Simulation summary

Formula	Space group	Theory	Energy of formation [eV per atom]
orthorhombic GaAl5Mn2	Cmmm	DFT (PBEsol)	-0.18
monoclinic Co2ZrHf5	Cm	DFT (PBEsol)	-0.23